{"formula": "the reaction H2O* → OH* + H* on Mo/Si-terminated tetragonal MoSi2(110)", "xc": "r2SCAN+rVV10//rev-vdW-DF2", "remark": "not checked against measurements", "ΔE_rxn (species adsorbed separately) [eV]": -0.34}
{"formula": "clean Cu(111)", "case": "ordered monolayer of the amine C6H7N (R-NH2 → RNH2*, R = phenyl), 4.55 molecules per nm², 2 per cell", "xc": "rev-vdW-DF2", "remark": "this kind of calculation missed its lab check; not every molecule is bonded to the surface", "d_SAM (top uncoated-surface atom to top adsorbate atom, excl. H) [angstrom]": 6.1}
{"formula": "α-cristobalite SiO2 (101) with silanol number α_OH = 4.9 nm⁻² (single silanols)", "case": "C atom (in C2H7HfO3; bonded to 3 H and O; one of 2 alike) of the adsorbed product of the step O-Hf(OMe)3* + H2O → O-Hf(OH)(OMe)2* + MeOH (earlier: Hf(OMe)4 monomer binds at O-H and loses OMe as MeOH), coverage 0.61 per nm²", "xc": "PBEsol ΔSCF on r2SCAN+rVV10 geometries", "remark": "not checked against measurements; the product may have lower forms", "C 1s XPS chemical shift from C bound to 3 H and one O in gas-phase hafnium(IV) methoxide [eV]": -0.10}
{"formula": "gas-phase dissociation IrMe2⁻ → IrMe⁻ + CH3", "xc": "ωB97M-V//ωB97X-D3(BJ)", "remark": "not checked against measurements; a ground state's spin is unsure", "energy of dissociation at 0 K [eV]": 2.49}
{"formula": "gaseous Ru(Me-amd)2⁻", "case": "doublet, anion of: bis(N,N'-dimethylacetamidinato)ruthenium", "xc": "ωB97X-D3(BJ)", "remark": "more diffuse functions might bind the anion more", "distance between the central Ru atom and a coordinating N atom [angstrom]": 2.105, "smallest angle between two Ru–N bonds at the same Ru atom [deg]": 62, "largest N–Ru–N bond angle [deg]": 180}
{"formula": "clean Ag(100) surface after uptake of 9.0 Br atoms/nm²", "case": "removal of one surface atom as Ag(g), 1.33 nm² cell", "xc": "rev-vdW-DF2//r2SCAN+rVV10", "remark": "not checked against measurements; a rebuilt layer, which a real surface needn't reach; an upper bound", "E_removal (easiest site found, any ligands from the surface) [eV]": 3.45}
{"formula": "an adlayer of CH on Co/Si-terminated CoSi2(110)", "case": "1.21 nm² cell", "xc": "RPBE//rev-vdW-DF2", "remark": "not checked against measurements", "mean formation energy per adsorbate at 0.8 per nm², against CH4(g) and H2(g) [eV]": 1.36, "mean formation energy per adsorbate at 2.5 per nm², against CH4(g) and H2(g) [eV]": 1.55, "mean formation energy per adsorbate at 4.9 per nm², against CH4(g) and H2(g) [eV]": 1.62}
{"formula": "the gas-phase reaction BH2(vinyl) → BH3 + C2H2", "xc": "r2SCAN-D4//ωB97M-V", "remark": "not checked against measurements; the saddle lies below the separated products", "Δ‡H at 298 K (one step) [kJ mol⁻¹]": 161.9}
{"formula": "a-InGaZnO (In:Ga:Zn = 1:1:4)", "case": "O atom (bonded to 1 Ga and 2 Zn; 3.30 Å from the defect) at interstitial H (charge -1; as a hydroxyl; nearest metals Zn at 2.2 Å, Zn at 2.4 Å, Zn at 2.4 Å, Ga at 2.6 Å and In at 2.9 Å)", "xc": "r²SCAN", "remark": "such values missed their lab check; a learned potential made the glass; it may ionize in a larger cell; metals trap two of the electrons, and in HSE06 such forms are almost never as stable as charge +1; the sign means little, as η is near 1", "¹⁷O QCC (C_Q) [MHz]": 3.86, "quadrupolar asymmetry parameter η_Q": 0.96}
{"formula": "Mo(110) with half a monolayer of O adsorbed at three-fold hollows in a (2×1) pattern", "case": "C atom (bonded to 4 C) of intact adsorbed tBuCOOH, coverage 0.89 per nm²", "xc": "r2SCAN+rVV10", "smallest bonded C–C distance [angstrom]": 1.51, "upper end of the C–C bond-length range [angstrom]": 1.54, "height z (z = 0 at the top heavy atom of the adsorbate-free surface) [angstrom]": 3.1}
{"formula": "polar orthorhombic (Pca21) Hf0.5Zr0.5O2 with Ge on 18.8% of the cation sites", "case": "stress-free, one quasi-random Hf13Zr13Ge6O64 cell, uniform polarization reversal with oxygen crossing the cation planes, through Pbcm", "xc": "r2SCAN+rVV10", "remark": "the polar phase is strongly distorted", "transition-state cell volume normalised by the number of cation sites [Å³]": 31.71, "computed band-gap energy (at the transition state) [eV]": 3.6}
{"formula": "sinoite (disilicon dinitride oxide)", "case": "O vacancy defect adjacent to C incorporated on the N sublattice (v_O–C_N), charge 0, spin 1/2, about C1 symmetry, nucleus: O with 2 Si at 1.63 Å, 2.89 Å from the atom with the most spin", "xc": "HSE06", "¹⁷O HFC principal value A_ii (lowest in magnitude) [MHz]": -3.33, "intermediate-magnitude principal value of the ¹⁷O hyperfine tensor [MHz]": -3.43, "largest-magnitude principal value of the ¹⁷O hyperfine tensor [MHz]": -11.1, "core-polarisation term of the isotropic ¹⁷O HFCC [MHz]": 1.83}
{"formula": "gas-phase dissociative ionization e⁻ + (SiH2O)3 → H5O3Si3⁺ (SMILES O1[SiH]O[SiH2]O[SiH2]1) + H + 2 e⁻", "case": "parent molecule: cyclotrisiloxane", "xc": "B2GP-PLYP-D3(BJ)//ωB97X-D3(BJ)", "remark": "not checked against measurements", "thermodynamic threshold energy at 0 K [eV]": 10.62}
{"formula": "nickel disilicide", "sg": "Fm-3m, #225", "case": "unsupported (111) film with a thickness of 4.04 nm, made, 39 atomic layers, both faces Si-terminated and cut 0.78 Å above the next Ni layer, 300 K, current along [10-1]", "xc": "r²SCAN", "remark": "not checked against measurements", "ballistic conductance normalised to width [G₀/nm]": 24.7, "Sharvin conductance per unit cross section G_Sh/A [×10¹⁵ S/m²]": 0.474, "ballistic conductance per unit area normalised by its bulk value": 0.860, "electrical conductivity normalized to the bulk value for the same constant relaxation time": 0.710}
{"formula": "the gas-phase dissociative electron attachment e⁻ + SiCl2(SMe2) → SiCl(SMe2)⁻ + Cl", "xc": "CCSD(T)//ωB97X-D3(BJ)", "remark": "not checked against measurements; a ground state's spin is unsure", "thermodynamic threshold energy at 0 K [eV]": 3.51}
{"formula": "isolated TiO2(001) slab of 8 cation layers cleaved from bulk anatase (I41/amd)", "case": "bare", "xc": "one-shot HSE06 on r2SCAN+rVV10 orbitals and geometries", "remark": "not checked against measurements", "E_surf (mean of both faces) [J m-2]": 1.1}
{"formula": "rock-salt niobium(IV) carbide", "case": "(110) top surface, current along [1-10], single crystal with fully diffuse surfaces", "xc": "r2SCAN + a Boltzmann size-effect model", "remark": "not checked against measurements; its bulk resistivity comes from a calculation that missed its lab check", "thin-film resistivity at 295 K and 5 nm thickness [μΩ·cm]": 34.0, "thin-film resistivity at 295 K and 10 nm thickness [μΩ·cm]": 28.8, "thin-film resistivity at 295 K and 20 nm thickness [μΩ·cm]": 26.5}
{"formula": "SiCl3I on the Si/Ti-terminated C54 TiSi2(131) surface (a < b < c setting)", "xc": "optB88-vdW//rev-vdW-DF2", "remark": "the same calculation in rev-vdW-DF2 missed its lab check on binding energies; an adsorbate has partly split; some starts fell apart, so it may be short-lived", "adsorption Gibbs free energy ΔG_ads(T, p) at T = 200 °C and p = 10 Pa, harmonic approximation [eV]": -1.15, "adsorption Gibbs free energy ΔG_ads(T, p) at T = 300 °C and p = 10 Pa, harmonic approximation [eV]": -0.90, "adsorption Gibbs free energy ΔG_ads(T, p) at T = 400 °C and p = 10 Pa, harmonic approximation [eV]": -0.66}
{"formula": "reaction Ta(N(CH3)2)* → Ta(CH3NCH2)* + H* on Al-terminated Al3Ta(110)", "xc": "optB88-vdW//rev-vdW-DF2", "remark": "this method puts whole depositions too far uphill", "ΔE_rxn (species adsorbed separately) [eV]": 0.26}
{"formula": "zinc(II) oxide", "case": "Sn incorporated on the Zn sublattice adjacent to Cu incorporated on the Zn sublattice (Sn_Zn–Cu_Zn), charge +1", "xc": "r²SCAN", "remark": "such values missed their lab check, which had only other elements", "initial-state Zn 2p BE shift vs. pristine bulk (one atom, 3.0 Å from defect center) [eV]": 0.55, "initial-state Zn 2p BE shift vs. pristine bulk (one atom, 3.7 Å from defect center) [eV]": 0.45, "Zn 2p core-electron binding energy shift ΔCEBE referenced to defect-free bulk (initial-state model, mean of 2 atoms at a distance of 3.9 Å from the defect centre) [eV]": 0.64, "Zn 2p core-electron binding energy shift ΔCEBE referenced to defect-free bulk (initial-state model, mean of 2 atoms at a distance of 4.0 Å from the defect centre) [eV]": 0.23, "Zn 2p core-electron binding energy shift ΔCEBE referenced to defect-free bulk (initial-state model, mean of 2 atoms at a distance of 4.3 Å from the defect centre) [eV]": 0.23, "Zn 2p core-electron binding energy shift ΔCEBE referenced to defect-free bulk (initial-state model, mean of 2 atoms at a distance of 4.7 Å from the defect centre) [eV]": 0.62}
{"formula": "N-substituted 2H-WS2 (P63/mmc, 1.56% of S replaced, N_N = 5.7×10²⁰ cm⁻³)", "case": "bulk layered crystal, periodic array of neutral dopants, at the undoped r2SCAN+rVV10 lattice, no spin-orbit coupling", "xc": "LAK on r2SCAN+rVV10 geometries", "remark": "not checked against measurements", "Fermi level penetration into the valence band (rigid bands of the pure host, same hole density) [eV]": 0.368, "rigid-band DOS at E_F of the host at the same p-type carrier concentration [per eV per cm³]": 2.6e+21}
{"formula": "an isolated pair of neutral La and Ir atoms", "case": "lowest electronic state found, relative to the separate atoms", "xc": "scalar-relativistic Hartree-Fock", "remark": "not checked against measurements", "interatomic potential at 0.9 Å [eV]": 537.3, "interatomic potential at 1 Å [eV]": 332.5}
{"formula": "titanium mononitride", "case": "v_Ti-mediated Cu_Ti diffusion, path: the lowest for long-range travel", "xc": "r²SCAN", "remark": "a rival form or path lies close; not checked against measurements", "volume of migration, defined as +∂E_m/∂p [Å³]": 6.6, "rate of change of the diffusion barrier with equibiaxial tensile strain in the (001) plane, lowest value over orientations [meV/%]": -197, "rate of change of the diffusion barrier with equibiaxial tensile strain in the (001) plane, highest value over orientations [meV/%]": -182, "minimum strain derivative of the migration barrier over orientations, uniaxial stress along [100] (tensile strain positive) [meV/%]": -87, "maximum strain derivative of the migration barrier over orientations, uniaxial stress along [100] (tensile strain positive) [meV/%]": -75}
{"formula": "SiH2F2(a) → SiH2F(a) + F(a) on the Si-terminated (110) face of Mo3Si", "xc": "RPBE//rev-vdW-DF2", "remark": "not checked against measurements", "ΔE_rxn (species adsorbed separately) [eV]": 0.41}